Calculated properties

O vacancy plus 2 extra F atoms near the interface between (001)-oriented bixbyite In$_{2}$O$_{3}$ and an amorphous Al$_{2}$O$_{3}$ overlayer, z = 1.2 Å into amorphous Al$_{2}$O$_{3}$, with z = 0 at interface 1; HISS (remark: one site in one model; shallow levels aren't counted); energetically favoured charge state throughout the energy gap of In$_{2}$O$_{3}$ in the bixbyite structure 0.00 e